Calculated properties

PET-OMat-S (machine-learned potential) gives Zn2Ga2Sn2BiSb5 (C2) a polycrystalline transverse sound velocity of 1.900 km s⁻¹ and a Θ_D (elastic) of 197.5 K.

DFT-PBEsol predicts that Rb2AuLiSe2 (C2/m, No. 12) has a polycrystalline transverse sound velocity of 1.269 km s⁻¹ and a Θ_D (elastic) of 130.2 K.

PET-OMAD-S (machine-learned potential) predicts that Ni3AuIn8 (Pm-3m, No. 221) has a polycrystalline transverse sound velocity of 1.937 km s⁻¹ and a Θ_D (elastic) of 237.6 K.

MACE-MPA-0 (machine-learned potential) predicts that SnPbGe2Si2 (P-1) has a polycrystalline transverse sound velocity of 1.886 km s⁻¹ and a Θ_D (elastic) of 211.2 K.

PET-OMat-S (machine-learned potential) gives Sc4Ti4Si3Ge (I4mm, No. 107) a polycrystalline transverse sound velocity of 3.569 km s⁻¹ and a Θ_D (elastic) of 449.1 K.

DFT (LDA) predicts that K2Li3I5 (C2/m) has a polycrystalline transverse sound velocity of 1.293 km s⁻¹ and a Θ_D (elastic) of 137.2 K.

DFT-PBEsol gives Al4PAs3 (P-4m2) a polycrystalline transverse sound velocity of 3.475 km s⁻¹ and a Θ_D (elastic) of 409.2 K.

PET-OMAD-S (machine-learned potential) gives CsZnInBr4Cl2 (C2, No. 5) a polycrystalline transverse sound velocity of 1.247 km s⁻¹ and a Θ_D (elastic) of 128.4 K.

DFT (r2SCAN) predicts that HfB (Cmcm, No. 63) has a polycrystalline transverse sound velocity of 3.812 km s⁻¹ and a Θ_D (elastic) of 532.9 K.

DFT-PBEsol gives LiTlMoF6 (P312, No. 149) a polycrystalline transverse sound velocity of 1.293 km s⁻¹ and a Θ_D (elastic) of 170.4 K.

DFT-PBEsol predicts that RbKAuAs (Ama2, No. 40) has a polycrystalline transverse sound velocity of 1.308 km s⁻¹ and a Θ_D (elastic) of 139.6 K.

PET-MAD-S 1.6 (machine-learned potential) predicts that Ti6Ga2BC (Fm-3m) has a polycrystalline transverse sound velocity of 3.809 km s⁻¹ and a Θ_D (elastic) of 515.4 K.

DFT (r2SCAN) predicts that FrCs3Br4Cl4 (Amm2) has a polycrystalline transverse sound velocity of 1.146 km s⁻¹ and a Θ_D (elastic) of 109.0 K.

DFT-PBEsol gives Cs4Cu4Te3Se (Cm, No. 8) a polycrystalline transverse sound velocity of 1.074 km s⁻¹ and a Θ_D (elastic) of 105.6 K.

PET-OMat-S (machine-learned potential) predicts that InGaS2Te (Cc) has a polycrystalline transverse sound velocity of 1.726 km s⁻¹ and a Θ_D (elastic) of 183.8 K.

DFT-PBEsol predicts that RbAuTeSe2 (C2/c) has a polycrystalline transverse sound velocity of 1.158 km s⁻¹ and a Θ_D (elastic) of 123.9 K.